{"compound": "added bromine atom in amorphous Ti37Al27C36", "system": "mean across simulation cells, at the energetically most favorable site", "method": "r²SCAN", "remark": "a most stable site has a host atom moved to another place, and a lower one may have been missed; a learned potential made the glass", "first-neighbour distance of Br [Å]": 2.51, "coordination number of Br": 5.3}